Simulation summary

| formula | space group | system | functional | remark | result |
|---|---|---|---|---|---|
| Ga2Al2AsP3 | Fmm2 | +1% uniaxial strain along [010] | PBEsol+D3(BJ) | - | hole effective mass (harmonic mean over directions) 0.244 m_e |
| cubic lead(II) titanate | Pm-3m, no. 221 | optimized from Pm-3m input geometry | PBEsol | - | calculated energy band gap 1.6 eV |
| Mn2ZnAl | P4/mmm | - | PET-OMat-S (machine-learned potential) | - | mean atomic volume 13 A^3/atom |
| KCuHgI₄ | P222, no. 16 | - | PBE | - | mean atomic volume 48 A^3/atom |
| ordered Sn₀.₂₅Si₀.₇₅ | R3m, no. 160 | +1.5% strain applied along the [0001] axis | PBEsol | - | avg. transverse strain εT -0.303 % |
| Ta₂Al₃C₄ | P6₃/mmc, no. 194 | -1% strain applied along the [1-100] axis | r2SCAN | - | lattice parameter a 3.260 Å; c 21.55 Å; volumetric mass density 8.167 g/cm³; mean nearest-neighbour distance 2.042 Å; shortest bond length from Ta to its first coordination sphere 2.197 Å; longest Ta bond length in the first coordination shell 2.450 Å |
| SnGeSi₁₀ | Cm, no. 8 | biaxial ε∥ = -3.6%, (010) plane | MACE-MPA-0 (machine-learned potential) | - | mean atomic volume 21 A^3/atom |
| ordered ZnBr₁.₅I₀.₅ | P-6m2, no. 187 | - | LDA | - | volumetric mass density 4.851 g/cm³; mean nearest-neighbour distance 2.525 Å; lattice parameter a 4.374 Å; c 10.28 Å; mean distance between the zinc site and the 5 closest atoms 2.543 Å |
| cotunnite-type barium dihydride | - | - | PBEsol | - | min. optical phonon freq. at Γ (imag. as negative) 59.90 cm⁻¹; relative permittivity εr (electronic contribution, averaged over directions) 4.586 |
| Fe₄Co | I4/mmm, no. 139 | - | PBE | - | mean atomic volume 12 A^3/atom |
| ordered In₀.₅Ga₀.₅Te | I222, no. 23 | - | PBEsol | doubtful: the gap is so narrow that the bands may be crossed or inverted | calculated energy band gap 0.0 eV |
| ordered CuZnAs₀.₂₅P₀.₇₅ | P-43m, no. 215 | biaxial ε∥ = +1.5%, (001) plane | LDA | doubtful | energy difference ΔE with respect to the unstrained lattice 1.643 meV per atom |